Relaxed structures from a DFT study of these cases:
- a regular Si-Si bond with added N near the interface of Si4O5N2 on Si(001)
- a regular Si-Si bond near the interface of Si4O5N2 on Si(001)

They can include metastable forms and reference structures, such as a clean host or a free molecule. Learned potentials proposed many of the starting structures, and made any amorphous part.

A periodic cell (H6N23O54Si154, charge -1), relaxed in r2SCAN:
237
Lattice="11.5491 0 0 0 11.5491 0 -0.5436 -0.5228 28.8671" pbc="T T T"
O 10.91 7.293 0.159
O 3.303 11.331 0.318
O 0.394 11.358 0.289
Si 10.299 11.432 0.487
Si 2.192 3.567 0.648
Si 9.298 3.851 0.565
O 5.15 6.027 0.589
Si 4.568 7.536 0.65
Si 4.944 11.252 0.63
Si 5.197 3.291 0.826
Si 9.465 7.452 0.998
Si 2.268 7.592 1.007
Si 1.843 11.359 1.112
Si 9.556 1.798 1.804
O 5.547 8.075 1.836
Si 9.545 9.589 1.945
Si 5.469 5.242 2.037
Si 1.783 5.531 2.014
Si 5.481 1.462 2.13
Si 1.831 1.835 2.222
Si 9.37 5.522 2.223
Si 5.525 9.665 2.289
Si 1.81 9.429 2.368
Si 7.579 1.728 3.257
Si 11.347 1.868 3.403
Si 7.384 5.611 3.415
Si 11.395 5.565 3.421
Si 7.611 9.659 3.381
Si 3.639 5.564 3.497
Si 11.329 9.464 3.501
Si 3.688 1.732 3.621
Si 3.676 9.57 3.734
Si 7.488 3.655 4.731
Si 7.49 7.617 4.698
Si 7.575 -0.059 4.81
Si 11.344 7.507 4.801
Si 11.353 11.457 4.773
Si 3.688 3.692 4.909
Si 11.37 3.71 4.853
Si 3.683 7.516 4.864
Si 3.628 11.456 5.041
Si 9.399 7.54 6.129
Si 1.655 -0.103 6.244
Si 9.468 -0.097 6.185
Si 1.735 3.691 6.231
Si 5.633 3.678 6.209
Si 9.406 3.708 6.158
Si 1.721 7.541 6.178
Si 5.627 7.56 6.169
Si 5.645 11.435 6.206
Si 5.636 5.635 7.543
Si 9.409 5.638 7.535
Si 1.693 9.485 7.523
Si 5.598 9.488 7.528
Si 9.434 9.487 7.501
Si 1.712 1.789 7.608
Si 5.614 1.771 7.585
Si 9.445 1.801 7.566
Si 1.731 5.637 7.572
Si 3.668 1.76 8.915
Si 7.524 1.768 8.935
Si 3.685 5.643 8.908
Si 7.52 5.641 8.939
Si 11.342 5.642 8.923
Si 3.635 9.506 8.852
Si 7.515 9.496 8.882
Si 11.347 9.496 8.898
Si 11.353 1.789 8.956
Si 3.644 7.612 10.238
Si -0.185 -0.151 10.31
Si 3.646 -0.166 10.273
Si 7.505 -0.163 10.296
Si -0.187 3.707 10.292
Si 3.671 3.686 10.253
Si 7.505 3.693 10.265
Si -0.184 7.6 10.27
Si 7.512 7.6 10.26
Si 5.554 -0.144 11.648
Si 1.761 3.669 11.633
Si 5.583 3.705 11.624
Si 9.418 3.657 11.606
Si 9.438 7.627 11.608
Si 5.566 7.681 11.591
Si 1.757 -0.163 11.686
Si 9.43 -0.165 11.661
Si 1.742 7.568 11.651
Si 9.462 5.64 12.814
Si 5.509 5.724 12.838
Si 9.398 1.749 13.014
Si 5.536 1.774 13.008
Si 1.74 5.597 12.961
Si 1.73 1.763 13.056
Si 1.799 9.469 13.082
Si 5.618 9.544 13.095
Si 9.456 9.497 13.082
Si 7.496 5.806 14.016
Si -0.245 5.405 14.213
Si 3.679 5.694 14.321
Si -0.238 1.656 14.374
Si 7.452 1.753 14.373
Si 3.657 1.852 14.444
Si -0.144 9.373 14.426
Si 3.726 9.486 14.513
Si 7.556 9.646 14.512
Si 7.213 3.901 15.246
Si -0.082 7.293 15.544
Si 7.545 7.564 15.58
Si 11.053 3.534 15.747
Si -0.171 -0.249 15.793
Si 3.742 -0.074 15.807
Si 3.601 3.844 15.773
Si 3.751 7.516 15.868
Si 7.624 0.017 16.056
Si 8.94 3.865 16.679
Si 5.589 4.476 16.795
Si 9.504 7.059 16.756
Si 5.792 6.82 16.932
Si 1.76 0.211 17.011
H 1.73 1.706 17.013
Si 1.752 6.894 16.99
N 0.435 3.695 17.094
Si 5.578 -0.015 17.317
Si 1.881 4.422 17.314
N 9.25 5.41 17.397
Si 9.702 -0.022 17.461
O 8.253 2.736 17.736
O 1.379 7.961 18.21
O 5.364 10.127 18.204
O 6.03 3.973 18.339
N 9.783 7.618 18.399
O 9.492 10.236 18.43
O 10.26 1.13 18.519
N 5.646 1.355 18.46
O 6.29 6.998 18.496
Si 6.883 2.616 18.604
O 2.49 3.886 18.757
Si 9.708 5.981 18.922
Si 1.877 -0.005 19.348
Si 9.413 8.938 19.392
O 11.14 5.465 19.474
N 3.584 -0.086 19.639
O 3.433 8.686 19.593
Si 4.445 9.955 19.558
Si 1.815 8.424 19.687
Si 4.574 1.321 19.852
N 1.11 1.571 19.915
Si 7.154 7.067 19.866
Si 10.929 1.397 19.99
N 7.83 8.663 20.001
O 7.416 2.339 20.105
Si 2.044 3.099 20.101
N 8.492 5.92 20.113
N 1.213 10.044 20.065
N 3.54 2.489 20.717
O 1.358 7.139 20.665
O 10.386 9.084 20.741
O 7.625 -0.306 20.782
Si 0.457 5.73 20.816
O 5.45 9.719 20.804
O 10.672 0.078 20.898
O 10.192 2.564 20.861
H 6.165 6.85 20.924
O 1.337 4.329 21.018
Si 7.055 9.749 21.049
Si 7.11 1.179 21.22
Si -0.087 10.249 21.165
N 5.439 1.112 21.386
Si 9.024 5.655 21.715
N 10.754 5.896 22.03
Si 3.957 1.542 22.144
H 3.039 0.401 22.168
Si 9.306 2.692 22.233
O 8.649 4.165 22.228
O 8.075 1.644 22.43
O 8.103 6.688 22.564
O 7.344 9.277 22.592
O 0.527 10.393 22.68
Si 7.241 7.826 23.306
O 5.649 7.448 23.364
O 10.228 2.465 23.539
O 3.985 2.026 23.702
H 1.3 4.791 23.705
Si 10.96 6.173 23.714
O 10.79 7.756 24.075
Si 1.002 10.898 24.168
H 7.077 4.396 24.322
N 0.863 5.476 24.308
O 3.231 8.1 24.338
O 2.507 -0.067 24.407
O 9.658 5.539 24.47
O 0.056 0.561 24.653
Si 4.714 7.523 24.682
Si 10.489 1.686 24.924
N 7.839 7.758 24.916
Si 3.581 1.027 24.955
N 0.879 9.488 25.13
N 7.113 4.957 25.162
Si 8.388 6.093 25.311
Si 10.904 8.764 25.343
O 4.605 6.034 25.362
O 9.792 9.929 25.431
O 4.906 0.247 25.456
Si 2.2 8.51 25.545
O 9.196 0.94 25.565
N 5.383 8.624 25.824
O 10.982 2.798 25.979
Si 1.352 5.559 25.959
Si 7.065 8.838 26.032
N 7.276 10.561 26.027
O 3.03 1.946 26.167
Si 5.736 5.15 26.157
O 1.819 7.085 26.222
Si 8.902 11.039 26.226
O 2.48 4.476 26.388
Si 5.939 -0.084 26.674
O 10.879 7.926 26.724
O 2.965 9.389 26.656
N 5.098 3.679 26.79
N 8.869 6.161 26.939
Si 3.403 3.297 27.019
N 0.006 5.267 27.003
Si 4.458 9.103 27.175
O 6.491 1.302 27.313
Si -0.396 3.628 27.344
O 6.292 6.04 27.409
Si 10.457 6.519 27.421
O 7.458 8.387 27.55
O 9.232 -0.497 27.819
Si 6.079 2.762 27.926
Si 7.625 6.8 27.942
N 5.111 10.531 27.898
O 0.729 2.841 28.186
O 4.372 7.885 28.216
O 9.899 3.614 28.332
O 7.437 3.457 28.464
H 1.207 7.315 28.519
N 3.191 3.005 28.734

A periodic cell (H6N23O54Si154, charge -1), relaxed in r2SCAN:
237
Lattice="11.5491 0 0 0 11.5491 0 -0.5436 -0.5228 28.8671" pbc="T T T"
O 10.91 7.316 0.17
O 0.398 11.35 0.284
O 3.31 11.327 0.313
Si 10.303 11.426 0.482
Si 2.198 3.556 0.62
Si 9.297 3.856 0.589
O 5.151 6.028 0.58
Si 4.574 7.539 0.642
Si 4.953 11.256 0.617
Si 5.211 3.29 0.815
Si 9.463 7.459 1.006
Si 2.275 7.594 1.003
Si 1.849 11.352 1.105
Si 9.565 1.792 1.804
O 5.563 8.076 1.822
Si 5.473 5.242 2.028
Si 1.789 5.525 1.992
Si 9.552 9.592 1.953
Si 5.496 1.462 2.12
Si 1.84 1.831 2.207
Si 9.362 5.531 2.236
Si 5.54 9.666 2.277
Si 1.825 9.427 2.369
Si 7.59 1.724 3.255
Si 11.363 1.861 3.396
Si 7.38 5.616 3.42
Si 11.406 5.563 3.406
Si 7.619 9.66 3.385
Si 3.643 5.563 3.483
Si 11.345 9.459 3.5
Si 3.701 1.729 3.609
Si 3.697 9.569 3.729
Si 7.503 3.654 4.723
Si 7.503 7.618 4.702
Si 7.592 -0.059 4.813
Si 11.391 3.709 4.837
Si 11.367 7.499 4.796
Si 11.379 11.45 4.767
Si 3.704 3.691 4.891
Si 3.706 7.513 4.858
Si 3.657 11.455 5.038
Si 9.432 3.706 6.139
Si 9.422 7.53 6.122
Si 1.683 -0.111 6.239
Si 5.67 -0.11 6.219
Si 9.495 -0.105 6.175
Si 1.757 3.687 6.217
Si 5.646 3.68 6.194
Si 1.747 7.534 6.173
Si 5.646 7.559 6.176
Si 9.483 1.801 7.541
Si 5.662 5.625 7.541
Si 9.439 5.626 7.527
Si 1.729 9.476 7.519
Si 5.632 9.485 7.54
Si 9.469 9.477 7.489
Si 1.742 1.788 7.592
Si 5.638 1.79 7.583
Si 1.762 5.628 7.565
Si -0.162 1.788 8.938
Si 3.691 1.766 8.911
Si 7.569 1.789 8.906
Si 3.714 5.635 8.907
Si 7.553 5.617 8.932
Si 11.375 5.632 8.916
Si 3.667 9.498 8.861
Si 7.565 9.482 8.885
Si 11.38 9.486 8.887
Si 7.545 -0.136 10.246
Si 3.681 7.597 10.245
Si -0.147 -0.153 10.285
Si 3.677 -0.16 10.265
Si -0.141 3.696 10.286
Si 3.706 3.685 10.262
Si 7.577 3.683 10.285
Si -0.145 7.589 10.261
Si 7.561 7.566 10.253
Si 5.612 -0.16 11.601
Si 9.457 -0.126 11.609
Si 1.791 3.683 11.646
Si 5.637 3.654 11.61
Si 9.502 3.669 11.648
Si 5.618 7.637 11.581
Si 9.488 7.592 11.61
Si 1.785 -0.168 11.674
Si 1.772 7.575 11.654
Si 5.599 5.659 12.81
Si 9.607 5.64 12.902
Si 5.593 1.718 13.002
Si 9.476 1.742 13.038
Si 1.784 1.763 13.045
Si 1.814 5.615 12.983
Si 5.654 9.53 13.035
Si 9.415 9.528 12.973
Si 1.817 9.477 13.081
Si 7.583 5.751 13.999
Si 3.773 5.684 14.28
Si -0.234 9.507 14.291
Si -0.147 1.72 14.42
Si 7.511 1.709 14.368
Si 3.707 1.775 14.437
Si -0.082 5.564 14.382
Si 3.798 9.464 14.46
Si 7.569 9.619 14.469
Si 7.372 3.85 15.265
Si 7.593 7.527 15.517
Si -0.168 7.581 15.576
Si 3.702 3.792 15.692
Si -0.161 -0.223 15.797
Si 3.674 -0.152 15.833
Si -0.248 3.617 15.806
Si 3.948 7.488 15.824
Si 7.606 -0.036 16.041
Si 9.097 3.867 16.742
Si 5.68 4.448 16.787
Si 9.475 7.115 16.767
Si 5.911 6.784 16.886
H 1.864 1.821 17.017
Si 1.799 3.316 16.996
N 2.788 7.322 16.973
Si 1.476 8.291 17.085
Si 1.721 10.758 17.054
Si 5.543 -0.069 17.303
Si 9.682 -0.033 17.447
N 9.339 5.437 17.399
O 8.32 2.766 17.764
O 5.332 10.086 18.217
O 6.064 3.94 18.339
N 5.658 1.33 18.42
N 9.672 7.648 18.418
O 10.23 1.141 18.498
O 6.363 6.975 18.46
O 9.48 10.257 18.459
Si 6.918 2.582 18.587
O 1.991 3.747 18.574
O 0.861 8.124 18.602
Si 9.718 6.025 18.944
Si 1.822 -0.088 19.386
Si 9.372 8.966 19.43
O 11.157 5.51 19.479
N 3.551 -0.084 19.59
O 3.314 8.703 19.624
Si 4.381 9.931 19.552
Si 4.542 1.32 19.781
N 1.041 1.493 19.889
Si 7.164 7.056 19.861
Si 1.717 8.451 19.92
Si 10.86 1.361 19.991
Si 1.927 3.04 20.038
N 7.792 8.668 20.035
O 7.43 2.294 20.089
N 8.502 5.907 20.128
N 1.237 10.095 20.363
N 3.484 2.519 20.584
O 7.546 -0.322 20.816
Si 0.459 5.71 20.846
O 10.35 9.093 20.78
O 5.378 9.696 20.812
O 10.541 0.07 20.904
O 10.167 2.559 20.86
H 6.15 6.815 20.892
O 1.389 7.1 20.854
O 1.321 4.285 20.99
Si 6.981 9.732 21.074
Si 7.061 1.175 21.223
N 5.38 1.164 21.338
Si -0.181 10.29 21.279
Si 9.017 5.632 21.733
H 2.925 0.499 22.094
Si 3.89 1.602 22.067
N 10.745 5.856 22.051
Si 9.28 2.668 22.241
O 8.633 4.146 22.254
O 8.027 1.642 22.434
O 8.095 6.678 22.568
O 7.281 9.263 22.615
O 0.295 10.5 22.828
Si 7.22 7.803 23.314
O 5.633 7.406 23.371
O 10.219 2.401 23.531
O 3.952 2.047 23.641
H 1.319 4.797 23.727
Si 10.962 6.163 23.727
O 10.806 7.752 24.08
H 7.077 4.397 24.331
N 0.863 5.47 24.329
O 3.219 8.098 24.342
Si 0.953 10.951 24.257
O 2.486 -0.044 24.374
O 9.657 5.54 24.485
Si 4.699 7.513 24.686
O 0.087 0.629 24.848
Si 3.572 1.051 24.907
N 7.832 7.75 24.92
Si 10.451 1.71 24.971
N 7.113 4.959 25.171
N 0.872 9.503 25.162
Si 8.387 6.093 25.324
Si 10.899 8.769 25.344
O 4.897 0.268 25.418
O 4.594 6.031 25.38
O 9.784 9.935 25.417
O 9.156 0.941 25.572
Si 2.195 8.523 25.552
N 5.375 8.622 25.816
O 10.851 2.878 26
Si 1.356 5.571 25.978
Si 7.056 8.834 26.028
N 7.263 10.556 26.014
O 3.032 1.972 26.124
Si 5.735 5.153 26.164
O 1.815 7.1 26.233
Si 8.887 11.032 26.224
O 2.487 4.494 26.407
Si 5.925 -0.077 26.643
O 10.863 7.941 26.729
O 2.967 9.405 26.653
N 5.106 3.679 26.787
Si 3.41 3.3 27.007
N 0.015 5.291 27.027
N 8.869 6.163 26.953
Si 4.458 9.109 27.168
O 6.484 1.301 27.287
Si -0.407 3.661 27.37
O 6.293 6.041 27.417
Si 10.455 6.535 27.434
O 7.45 8.391 27.549
O 9.228 11.036 27.816
Si 6.095 2.76 27.914
N 5.107 10.542 27.878
Si 7.623 6.806 27.95
O 0.744 2.838 28.143
O 4.372 7.892 28.21
O 7.473 3.434 28.433
O 9.949 3.671 28.43
H 1.21 7.333 28.52
N 3.204 2.987 28.72

A periodic cell (H6N23O54Si154, charge +1), relaxed in HSE06:
237
Lattice="11.5491 0 0 0 11.5491 0 -0.5436 -0.5228 28.8671" pbc="T T T"
O 10.913 7.28 0.156
O 0.392 11.35 0.334
O 3.302 11.32 0.352
Si 10.299 11.415 0.516
Si 9.299 3.833 0.581
O 5.157 6.028 0.62
Si 4.943 11.244 0.634
Si 2.2 3.563 0.659
Si 4.576 7.535 0.681
Si 5.189 3.291 0.829
Si 9.473 7.439 0.99
Si 2.274 7.584 1.036
Si 1.845 11.35 1.139
Si 9.564 1.784 1.831
O 5.541 8.07 1.879
Si 1.795 5.523 2.042
Si 9.552 9.57 1.967
Si 5.482 1.46 2.138
Si 5.469 5.236 2.056
Si 1.841 1.831 2.245
Si 9.376 5.516 2.233
Si 5.527 9.663 2.308
Si 1.816 9.419 2.397
Si 7.581 1.72 3.268
Si 11.356 1.861 3.422
Si 7.391 5.604 3.426
Si 11.4 5.557 3.432
Si 7.617 9.651 3.396
Si 3.646 5.56 3.518
Si 11.333 9.454 3.524
Si 3.7 1.725 3.638
Si 3.683 9.568 3.758
Si 7.495 3.649 4.737
Si 7.496 7.611 4.708
Si 7.581 -0.065 4.824
Si 11.353 7.496 4.818
Si 11.361 11.448 4.794
Si 3.696 3.687 4.922
Si 11.376 3.707 4.867
Si 3.695 7.511 4.885
Si 3.639 11.451 5.067
Si 9.402 7.532 6.136
Si 9.472 -0.101 6.199
Si 1.744 3.688 6.239
Si 5.642 3.677 6.214
Si 9.411 3.706 6.162
Si 1.731 7.534 6.19
Si 5.64 7.555 6.186
Si 5.66 11.43 6.229
Si 1.663 -0.111 6.264
Si 9.416 5.633 7.539
Si 1.708 9.472 7.539
Si 9.442 9.478 7.506
Si 1.719 1.79 7.615
Si 5.62 1.778 7.593
Si 9.452 1.806 7.57
Si 1.74 5.63 7.58
Si 5.642 5.627 7.552
Si 5.614 9.479 7.552
Si 3.676 1.763 8.918
Si 7.533 1.78 8.936
Si 3.694 5.637 8.914
Si 7.529 5.634 8.944
Si 11.348 5.638 8.924
Si 3.65 9.496 8.87
Si 7.536 9.488 8.903
Si 11.35 9.49 8.898
Si 11.358 1.791 8.955
Si -0.181 -0.152 10.294
Si 3.654 -0.162 10.268
Si 7.518 -0.146 10.284
Si -0.178 3.709 10.292
Si 3.676 3.686 10.26
Si 7.52 3.7 10.282
Si -0.178 7.593 10.266
Si 3.657 7.594 10.254
Si 7.525 7.578 10.276
Si 5.571 -0.151 11.627
Si 9.438 -0.137 11.643
Si 1.764 3.667 11.638
Si 5.591 3.692 11.63
Si 9.442 3.656 11.627
Si 1.741 7.574 11.65
Si 9.458 7.613 11.623
Si 5.579 7.664 11.614
Si 1.756 -0.159 11.661
Si 9.494 5.632 12.855
Si 5.519 5.695 12.857
Si 1.74 1.754 13.042
Si 5.572 1.752 12.99
Si 9.432 1.761 13.038
Si 1.75 5.603 12.955
Si 9.402 9.524 13.026
Si 1.792 9.485 13.057
Si 5.621 9.544 13.079
Si 7.516 5.785 14.048
Si -0.186 5.45 14.296
Si 3.664 5.686 14.339
Si -0.202 9.473 14.328
Si -0.195 1.683 14.42
Si 7.479 1.714 14.377
Si 3.681 1.784 14.402
Si 3.718 9.514 14.482
Si 7.541 9.645 14.509
Si 7.325 3.854 15.262
Si -0.221 7.451 15.453
Si 7.494 7.564 15.576
Si 3.67 3.759 15.689
Si -0.204 -0.247 15.805
Si 3.713 -0.092 15.83
Si -0.271 3.575 15.804
Si 3.753 7.546 15.811
Si 7.606 -0.005 16.072
Si 9.059 3.853 16.75
Si 5.633 4.446 16.792
Si 9.451 7.095 16.782
H 1.63 1.622 16.943
Si 1.619 7.269 16.897
Si 1.715 0.134 17.047
Si 5.754 6.811 16.955
Si 1.778 4.108 17.109
Si 5.554 -0.029 17.329
N 9.252 5.433 17.38
N 1.708 5.715 17.355
Si 9.678 -0.046 17.493
O 8.286 2.756 17.762
O 1.334 8.335 18.096
O 5.337 10.117 18.206
O 6.043 3.95 18.328
N 5.634 1.35 18.444
N 9.751 7.617 18.415
O 9.467 10.208 18.441
O 2.096 3.338 18.503
O 6.28 6.983 18.495
O 10.242 1.096 18.557
Si 6.891 2.592 18.611
Si 9.649 5.987 18.939
Si 1.831 -0.04 19.414
Si 9.382 8.929 19.429
O 11.037 5.36 19.452
N 3.553 -0.096 19.615
Si 1.772 8.469 19.65
O 3.396 8.68 19.585
Si 4.413 9.946 19.56
Si 4.537 1.316 19.826
Si 7.116 7.071 19.893
N 1.022 1.445 20.036
N 7.794 8.665 20.017
Si 10.847 1.299 20.076
O 7.409 2.308 20.103
Si 1.933 2.968 20.067
N 8.444 5.918 20.121
N 1.187 10.044 20.141
O 1.29 7.112 20.485
N 3.48 2.485 20.648
Si 0.422 5.698 20.733
O 7.568 -0.307 20.818
O 10.378 9.025 20.752
O 5.413 9.712 20.804
O 10.544 -0.02 20.945
O 10.142 2.491 20.915
O 1.337 4.311 20.865
H 6.104 6.858 20.929
Si 7.012 9.745 21.076
Si 7.06 1.18 21.241
Si -0.13 10.207 21.227
N 5.386 1.144 21.356
Si 9.017 5.654 21.723
N 10.764 5.89 21.998
H 2.971 0.435 22.132
Si 3.904 1.564 22.118
O 8.646 4.164 22.224
Si 9.255 2.675 22.283
O 7.992 1.665 22.462
O 8.092 6.702 22.543
O 7.305 9.266 22.605
O 0.485 10.381 22.722
Si 7.221 7.813 23.318
O 5.635 7.428 23.374
O 10.166 2.435 23.584
O 3.964 2.02 23.678
H 1.29 4.77 23.715
Si 10.966 6.175 23.697
O 10.806 7.755 24.067
Si 0.994 10.892 24.2
H 7.074 4.38 24.331
N 0.854 5.463 24.306
O 2.499 -0.063 24.394
O 9.646 5.553 24.429
O 3.228 8.082 24.355
O 0.049 0.556 24.675
Si 4.709 7.505 24.699
Si 3.581 1.023 24.944
N 7.828 7.745 24.919
Si 10.472 1.663 24.965
N 7.117 4.947 25.165
N 0.882 9.478 25.15
Si 8.388 6.086 25.304
O 4.903 0.239 25.446
O 4.614 6.019 25.376
Si 10.908 8.748 25.351
O 9.788 9.903 25.46
O 9.196 0.909 25.616
Si 2.198 8.489 25.561
N 5.377 8.607 25.84
O 10.973 2.777 26.007
Si 1.345 5.539 25.96
Si 7.058 8.822 26.042
N 7.27 10.543 26.047
O 3.044 1.944 26.158
Si 5.745 5.138 26.166
O 1.811 7.062 26.226
Si 8.898 11.006 26.262
O 2.475 4.459 26.385
Si 5.926 -0.096 26.672
O 10.89 7.899 26.719
O 2.96 9.354 26.681
N 5.102 3.672 26.802
N 8.877 6.149 26.929
Si 3.407 3.291 27.015
N 0.005 5.245 27.008
Si 4.456 9.087 27.192
O 6.468 1.287 27.318
Si -0.402 3.614 27.365
O 6.305 6.017 27.423
Si 10.462 6.501 27.419
O 7.461 8.367 27.553
Si 6.075 2.746 27.932
Si 7.637 6.783 27.934
N 5.097 10.525 27.903
O 9.225 11.011 27.856
O 0.716 2.835 28.222
O 4.387 7.892 28.259
O 9.895 3.607 28.353
O 7.433 3.415 28.497
H 1.211 7.297 28.548
N 3.189 3.002 28.736

A periodic cell (H6N23O54Si154, charge -1), relaxed in HSE06:
237
Lattice="11.5491 0 0 0 11.5491 0 -0.5436 -0.5228 28.8671" pbc="T T T"
O 10.916 7.284 0.143
O 3.305 11.323 0.337
O 0.395 11.356 0.32
Si 10.303 11.418 0.514
Si 9.305 3.836 0.576
O 5.16 6.034 0.61
Si 4.945 11.248 0.632
Si 2.206 3.571 0.654
Si 4.578 7.54 0.675
Si 5.195 3.3 0.825
Si 9.478 7.444 0.985
Si 2.277 7.591 1.032
Si 1.849 11.357 1.131
Si 9.569 1.789 1.824
O 5.551 8.078 1.863
Si 1.8 5.529 2.033
Si 9.558 9.574 1.962
Si 5.485 1.466 2.129
Si 5.473 5.244 2.051
Si 1.847 1.837 2.232
Si 9.379 5.52 2.225
Si 5.533 9.668 2.303
Si 1.82 9.429 2.389
Si 7.584 1.726 3.264
Si 11.362 1.866 3.415
Si 7.395 5.611 3.423
Si 11.405 5.563 3.426
Si 7.621 9.656 3.393
Si 3.65 5.568 3.514
Si 11.339 9.459 3.52
Si 3.703 1.731 3.633
Si 3.688 9.574 3.751
Si 7.499 3.655 4.735
Si 7.501 7.616 4.709
Si 7.586 -0.059 4.82
Si 11.358 7.5 4.813
Si 11.366 11.455 4.785
Si 3.701 3.693 4.917
Si 11.382 3.711 4.859
Si 3.698 7.519 4.88
Si 3.644 -0.09 5.058
Si 9.411 7.536 6.136
Si 5.662 -0.114 6.225
Si 9.48 -0.096 6.194
Si 1.748 3.693 6.237
Si 5.645 3.683 6.214
Si 9.418 3.711 6.159
Si 1.735 7.539 6.19
Si 5.642 7.562 6.187
Si 1.668 -0.104 6.257
Si 9.422 5.636 7.541
Si 1.71 9.482 7.534
Si 9.45 9.483 7.504
Si 1.723 1.794 7.612
Si 5.625 1.783 7.59
Si 9.459 1.809 7.566
Si 1.746 5.636 7.582
Si 5.648 5.634 7.554
Si 5.619 9.488 7.552
Si 3.679 1.77 8.919
Si 7.539 1.787 8.931
Si 3.698 5.643 8.919
Si 7.535 5.638 8.947
Si 11.355 5.642 8.93
Si 3.649 9.504 8.869
Si 7.545 9.491 8.9
Si 11.359 9.494 8.902
Si 11.364 1.797 8.958
Si 3.658 -0.154 10.272
Si -0.175 -0.147 10.301
Si 7.53 -0.14 10.278
Si -0.173 3.71 10.302
Si 3.683 3.691 10.268
Si 7.524 3.699 10.283
Si -0.171 7.598 10.275
Si 3.658 7.607 10.257
Si 7.535 7.586 10.279
Si 5.585 -0.141 11.618
Si 1.77 3.679 11.649
Si 5.598 3.705 11.635
Si 9.44 3.665 11.628
Si 9.464 7.61 11.63
Si 5.585 7.667 11.606
Si 1.762 -0.153 11.676
Si 9.443 -0.132 11.651
Si 1.747 7.57 11.662
Si 9.508 5.628 12.868
Si 5.519 5.712 12.864
Si 5.573 1.756 12.991
Si 9.443 1.765 13.044
Si 1.756 5.604 12.987
Si 9.423 9.524 13.036
Si 1.744 1.765 13.06
Si 1.801 9.486 13.069
Si 5.633 9.559 13.068
Si 7.517 5.791 14.029
Si -0.195 5.449 14.305
Si 3.683 5.698 14.347
Si -0.191 9.448 14.345
Si -0.194 1.714 14.436
Si 7.478 1.732 14.367
Si 3.694 1.814 14.41
Si 3.747 9.503 14.472
Si 7.549 9.639 14.502
Si 7.331 3.87 15.264
Si -0.154 7.435 15.503
Si 7.512 7.558 15.58
Si 3.637 3.779 15.728
Si -0.194 -0.243 15.79
Si 3.723 -0.087 15.804
Si 3.74 7.568 15.838
Si -0.236 3.584 15.867
Si 7.611 -0.002 16.055
Si 9.072 3.851 16.715
Si 5.628 4.459 16.774
Si 9.473 7.093 16.753
H 1.662 1.627 16.928
Si 5.754 6.817 16.928
Si 1.671 7.228 16.931
Si 1.727 0.14 17.027
Si 1.777 4.179 17.141
Si 5.558 -0.024 17.312
N 9.243 5.434 17.37
Si 9.684 -0.043 17.474
N 1.759 5.742 17.592
O 8.295 2.752 17.749
O 1.353 8.374 18.08
O 5.34 10.13 18.209
O 6.046 3.958 18.32
N 5.641 1.355 18.437
N 9.751 7.615 18.407
O 9.472 10.216 18.436
O 2.09 3.29 18.488
O 6.264 7.004 18.488
O 10.248 1.091 18.557
Si 6.898 2.605 18.587
Si 9.635 5.984 18.915
Si 1.831 -0.032 19.394
Si 9.389 8.928 19.408
O 11.001 5.34 19.465
N 3.554 -0.085 19.618
Si 1.773 8.476 19.626
O 3.4 8.691 19.613
Si 4.413 9.956 19.556
Si 4.54 1.327 19.808
Si 7.109 7.083 19.868
N 1.024 1.442 20.049
Si 1.933 2.971 20.047
N 7.799 8.674 20.008
Si 10.852 1.298 20.068
O 7.409 2.321 20.09
N 8.433 5.929 20.111
N 1.189 10.055 20.135
O 1.274 7.131 20.485
N 3.48 2.492 20.645
Si 0.426 5.705 20.699
O 10.374 9.033 20.746
O 7.577 -0.296 20.817
O 5.418 9.729 20.804
O 10.144 2.494 20.909
O 1.341 4.319 20.855
H 6.114 6.88 20.925
O 10.542 -0.011 20.956
Si 7.019 9.755 21.059
Si 7.061 1.193 21.22
Si -0.129 10.212 21.208
N 5.389 1.152 21.346
Si 9.023 5.662 21.698
N 10.768 5.898 21.987
H 2.979 0.433 22.132
Si 3.906 1.567 22.099
O 8.655 4.175 22.221
Si 9.254 2.682 22.266
O 7.987 1.68 22.452
O 8.105 6.697 22.553
O 7.311 9.272 22.595
O 0.483 10.378 22.716
Si 7.229 7.819 23.3
O 5.641 7.433 23.368
O 10.158 2.437 23.577
O 3.966 2.023 23.667
H 1.365 4.869 23.668
Si 10.969 6.182 23.676
O 10.802 7.764 24.053
Si 0.993 10.894 24.184
H 7.076 4.399 24.311
N 0.856 5.474 24.297
O 2.498 -0.06 24.393
O 9.664 5.56 24.438
O 3.232 8.083 24.35
O 0.05 0.558 24.669
Si 4.715 7.511 24.69
Si 3.583 1.03 24.929
N 7.83 7.753 24.909
Si 10.472 1.666 24.953
N 0.885 9.481 25.143
N 7.124 4.954 25.153
Si 8.395 6.096 25.291
Si 10.91 8.751 25.336
O 4.903 0.242 25.438
O 4.62 6.024 25.367
O 9.79 9.907 25.456
O 9.198 0.912 25.612
Si 2.2 8.493 25.555
N 5.379 8.613 25.832
Si 1.348 5.545 25.948
O 10.973 2.777 26
Si 7.06 8.827 26.031
N 7.271 10.549 26.039
O 3.051 1.951 26.148
Si 5.753 5.143 26.156
O 1.821 7.066 26.224
Si 8.9 11.01 26.258
O 2.481 4.466 26.372
Si 5.925 -0.092 26.665
O 10.894 7.9 26.704
O 2.964 9.362 26.67
N 5.109 3.678 26.792
N 8.877 6.156 26.919
Si 3.412 3.297 27.008
N 0.007 5.249 26.992
Si 4.459 9.092 27.186
O 6.466 1.292 27.309
Si -0.397 3.617 27.355
O 6.31 6.022 27.413
Si 10.464 6.504 27.407
O 7.462 8.372 27.543
Si 6.079 2.753 27.928
Si 7.642 6.789 27.928
N 5.1 10.528 27.896
O 9.226 11.013 27.851
O 0.727 2.844 28.207
O 4.384 7.89 28.245
O 9.902 3.614 28.346
O 7.444 3.416 28.479
H 1.219 7.301 28.541
N 3.196 3.011 28.726
